{"compound": "amorphous SiOₓ with x = 1.5 (modelled as Si44O66)", "system": "one N2 molecule, at one cell's bottleneck, in a ring of 10 Si and 9 O atoms, centred 2.48 Å from the nearest atom of the undisturbed glass, closest contact N to O 2.71 Å", "method": "transition-state theory on r²SCAN+rVV10", "remark": "not checked against measurements; the glass is a bond-switching model; uncertain by an order of magnitude or more; a real film may be far more permeable", "log10 of the permeability in mol/(m s Pa) (that cell's, dilute gas, 25 °C)": -17.9, "log10 of the permeability in mol/(m s Pa) (that cell's, dilute gas, 200 °C)": -16.7, "log10 of the permeability in mol/(m s Pa) (that cell's, dilute gas, 400 °C)": -16.1, "log10 of the permeability in mol/(m s Pa) (that cell's, dilute gas, 900 °C)": -15.3}
{"compound": "amorphous As2Se3", "system": "one HF molecule, at one cell's bottleneck, centred 1.81 Å from the nearest atom of the undisturbed glass, closest contact H to Se 2.14 Å", "method": "transition-state theory on r²SCAN+rVV10", "remark": "not checked against measurements; a learned potential made the glass; may hold only below about 10^3 Pa; a lower path may be missing; uncertain by an order of magnitude or more; a real film may be far more permeable", "log10 of the permeability in mol/(m s Pa) (that cell's, dilute gas, 25 °C)": -19.2}
{"compound": "a-InGaZnO₄", "system": "one Kr atom", "method": "transition-state theory on PBE0-D3(BJ) on r²SCAN+rVV10 geometries", "remark": "not checked against measurements; a learned potential made the glass; uncertain by an order of magnitude or more; a real film may be far more permeable; in some cells a lower path may be missing, or the gas only turns or shifts at the saddle, or one of the path's saddles is unconfirmed, so the barrier may be too low", "log10 of the permeability in mol/(m s Pa) (dilute gas, 25 °C, median over 5 cells)": -94.2, "log10 of the permeability in mol/(m s Pa) (dilute gas, 200 °C, median over 5 cells)": -64.7, "log10 of the permeability in mol/(m s Pa) (dilute gas, 400 °C, median over 5 cells)": -49.8}
{"compound": "a-GeS₂", "system": "one CO molecule, at one cell's bottleneck, in a ring of 8 Ge and 8 S atoms, centred 2.48 Å from the nearest atom of the undisturbed glass, closest contact O to S 2.95 Å", "method": "transition-state theory on r²SCAN+rVV10", "remark": "not checked against measurements; a learned potential made the glass; uncertain by an order of magnitude or more; a real film may be far more permeable", "log10 of the permeability in mol/(m s Pa) (that cell's, dilute gas, 25 °C)": -23.6, "log10 of the permeability in mol/(m s Pa) (that cell's, dilute gas, 200 °C)": -20.4, "log10 of the permeability in mol/(m s Pa) (that cell's, dilute gas, 400 °C)": -18.6}
{"compound": "a-SnO₂", "system": "one He atom", "method": "transition-state theory on rev-vdW-DF2 on r²SCAN+rVV10 geometries", "remark": "not checked against measurements; a learned potential made the glass; uncertain by an order of magnitude or more; a real film may be far more permeable", "log10 of the permeability in mol/(m s Pa) (dilute gas, 25 °C, median over 5 cells)": -42.4, "log10 of the permeability in mol/(m s Pa) (dilute gas, 200 °C, median over 5 cells)": -31.7, "log10 of the permeability in mol/(m s Pa) (dilute gas, 400 °C, median over 5 cells)": -26.3}
{"compound": "hydrogenated amorphous silicon, with 10% H (modelled as H12Si108)", "system": "one Kr atom, at one cell's bottleneck, in a ring of 11 Si atoms, centred 1.74 Å from the nearest atom of the undisturbed glass, closest contact Kr to H 2.46 Å", "method": "transition-state theory on r²SCAN+rVV10", "remark": "not checked against measurements; a learned potential made the glass; bonds of the glass change; uncertain by an order of magnitude or more; a real film may be far more permeable", "log10 of the permeability in mol/(m s Pa) (that cell's, dilute gas, 25 °C)": -97.8, "log10 of the permeability in mol/(m s Pa) (that cell's, dilute gas, 200 °C)": -67.0, "log10 of the permeability in mol/(m s Pa) (that cell's, dilute gas, 400 °C)": -51.4}
{"compound": "amorphous Al3O3N", "system": "one Ne atom", "method": "transition-state theory on PBE0-D3(BJ) on r²SCAN+rVV10 geometries", "remark": "not checked against measurements; a learned potential made the glass; uncertain by an order of magnitude or more; a real film may be far more permeable; in some cells the top is approximate, as no saddle converged, or what the saddle joins is unconfirmed, or the barrier is only a lower bound for its path", "log10 of the permeability in mol/(m s Pa) (dilute gas, 25 °C, median over 5 cells)": -66.6, "log10 of the permeability in mol/(m s Pa) (dilute gas, 200 °C, median over 5 cells)": -47.1, "log10 of the permeability in mol/(m s Pa) (dilute gas, 400 °C, median over 5 cells)": -37.2}
{"compound": "amorphous CaMgSi2O6", "system": "one He atom, at one cell's bottleneck, in a ring of 1 Ca, 2 Mg, 3 Si and 6 O atoms, centred 1.65 Å from the nearest atom of the undisturbed glass, closest contact He to Ca 2.12 Å", "method": "transition-state theory on r²SCAN+rVV10", "remark": "not checked against measurements; a learned potential made the glass; bonds of the glass change; uncertain by an order of magnitude or more; a real film may be far more permeable", "log10 of the permeability in mol/(m s Pa) (that cell's, dilute gas, 25 °C)": -28.1, "log10 of the permeability in mol/(m s Pa) (that cell's, dilute gas, 200 °C)": -22.6, "log10 of the permeability in mol/(m s Pa) (that cell's, dilute gas, 400 °C)": -19.9, "log10 of the permeability in mol/(m s Pa) (that cell's, dilute gas, 900 °C)": -17.1}
{"compound": "amorphous GeSe2", "system": "one H2O molecule, at one cell's bottleneck, in a ring of 10 Ge and 10 Se atoms, centred 2.46 Å from the nearest atom of the undisturbed glass, closest contact H to Se 2.33 Å", "method": "transition-state theory on r²SCAN+rVV10", "remark": "not checked against measurements; a learned potential made the glass; may hold only below about 10^3 Pa; one of the path's saddles is unconfirmed, so the barrier may be too low; uncertain by an order of magnitude or more; a real film may be far more permeable", "log10 of the permeability in mol/(m s Pa) (that cell's, dilute gas, 25 °C)": -14.3}
{"compound": "a-TiSi₂O₆", "system": "one H2O molecule", "method": "transition-state theory on PBE0-D3(BJ) on r²SCAN+rVV10 geometries", "remark": "not checked against measurements; a learned potential made the glass; may hold only below about 10^-4 Pa; uncertain by an order of magnitude or more; a real film may be far more permeable; in some cells one of the path's saddles is unconfirmed, so the barrier may be too low, or a lower path may be missing", "log10 of the permeability in mol/(m s Pa) (dilute gas, 25 °C, median over 5 cells)": -20.4}
{"compound": "a-La₂Si₂O₇", "system": "one H2 molecule, at one cell's bottleneck, in a ring of 3 La, 1 Si and 4 O atoms, centred 1.73 Å from the nearest atom of the undisturbed glass, closest contact H to O 1.99 Å", "method": "transition-state theory on r²SCAN+rVV10", "remark": "not checked against measurements; a learned potential made the glass; bonds of the glass change; a lower path may be missing; uncertain by an order of magnitude or more; a real film may be far more permeable", "log10 of the permeability in mol/(m s Pa) (that cell's, dilute gas, 25 °C)": -33.5, "log10 of the permeability in mol/(m s Pa) (that cell's, dilute gas, 200 °C)": -26.2, "log10 of the permeability in mol/(m s Pa) (that cell's, dilute gas, 400 °C)": -22.5, "log10 of the permeability in mol/(m s Pa) (that cell's, dilute gas, 900 °C)": -18.6}